Computed values

Q: What does ωB97X-D3(BJ) give for the product complex of the gas-phase ligand exchange Mo(CH2CHCH2)Cp(CO)2 + SiH2I2 → MoCpI(CO)2 + SiH2ICH2CHCH2 (in the singlet electronic state)?
A: The Mo–C separation for the bond that undergoes scission in the reaction is 2.27 Å, the bond order (Mayer) of the Mo–C bond broken on going from reactants to products is 1.24, the Si–I separation for the bond that undergoes scission in the reaction is 5.71 Å, the bond order (Mayer) of the Si–I bond broken on going from reactants to products is 0.00, the d(Mo–I) for the bond formed by the reaction is 2.81 Å and the molybdenum-iodine bond order from Mayer analysis for the bond that the reaction forms is 0.92.

Task: estimate the ωB97X-D3(BJ) result for the gas-phase ligand exchange Mo(CH2CHCH2)Cp(CO)2 + SiH3N(CH3)2 → Mo(N(CH3)2)Cp(CO)2 + SiH3CH2CHCH2.
Answer: d(Mo-C) for the reacting bond of reactant 1 2.20 Å, MBO(Mo–C) for the reacting bond in the first reactant 1.98, Hirshfeld atomic charge on molybdenum in reactant 1 0.38 e, r(Si-N) for the reacting bond of reactant 2 1.72 Å, Mayer bond order in reactant 2 of the Si–N bond involved in the reaction 1.11 and q$_{Hirshfeld}$(Si) in reactant 2 0.34 e